Computed values

## O vacancy in the near-interface region of amorphous SiO2 on a single MoS2 layer, site in the amorphous SiO2 film, 3.5 Å off interface 2, CN = 2 (Si)
HSE06+D3(BJ) results
remark: one site in one model; a metastable level; includes a wider rearrangement of the stack; not converged with the cell's size; this method missed its lab check
E_t − E_v (+1/0), a-SiO2: 2.77 eV
trap depth below the conduction band of amorphous SiO2, +1/0 transition: 4.70 eV

## interstitial H near the interface of SiO2 on the polar faces of 4H-SiC (model 3), 1.7 Å into the 4H-SiC from interface 1, the Si face, (0001), of 4H-SiC against SiO2, bonded to 1 C at charge +1, bonded to 3 Si at charge -1
HSE06 hybrid DFT results
remark: one site in one model; a metastable level; this method missed its lab check
E_t − E_v (0/-1), a-SiO2: 3.96 eV
trap depth below the conduction band of amorphous SiO2, 0/-1 transition: 3.51 eV

## O vacancy near the interface of SiO2 on Si3N4 (model 2), site in the amorphous SiO2 film, 0.6 Å off interface 1, CN = 2 (Si)
HSE06 hybrid DFT results
remark: one site in one model; a metastable level; this method missed its lab check
E_t − E_v (+1/0), a-SiO2: 3.38 eV
trap depth below the conduction band of amorphous SiO2, +1/0 transition: 4.09 eV